First-principles data

Calculations on a surface O atom (bonded to Si, and to Hf of the adsorbate; 0.3 Å below the adsorbate-free surface's top heavy atom) beside the adsorbed product of the step O-HfCl3* + H2S → O-HfCl2(SH)* + HCl (earlier: HfCl4 binds at O-H and loses Cl as HCl) on α-cristobalite SiO2(101) with 4.9 single silanols per nm² (coverage 0.61 per nm²) with r²SCAN ΔSCF on r²SCAN+rVV10 geometries (remark: its lab check passed, but had no case like this; the product may have lower forms) yield an O 1s binding energy (referenced to the vacuum level of the adsorbate-free surface, calibrated to one measured line) of 537.17 eV, a ΔBE(O 1s) vs. the substrate peak of -0.80 eV, an O 1s CLS in the initial-state approximation, relative to the substrate peak of -0.12 eV and a final-state component of the O 1s CLS (referenced to the substrate line) of -0.68 eV.
Calculations on a surface O atom (bonded to 2 Hf; accepting an H bond from N; 1.4 Å below the adsorbate-free surface's top heavy atom) beside reacted Hf(NMe2)4 (turned into C8H25HfN4 (with H from the slab, on Hf and O)) on amorphous HfO2 with a surface OH density of 6.7 nm⁻² (at a coverage of 0.84/nm²) with r²SCAN ΔSCF on r²SCAN+rVV10 geometries (remark: its lab check passed, but had no case like this; one small patch, and a learned potential made the glass; other products may be lower) yield an O 1s binding energy (referenced to the vacuum level of the adsorbate-free surface, calibrated to one measured line) of 534.23 eV, a ΔBE(O 1s) vs. the substrate peak of -0.12 eV, an O 1s CLS in the initial-state approximation, relative to the substrate peak of -0.12 eV and a final-state component of the O 1s CLS (referenced to the substrate line) of 0.00 eV.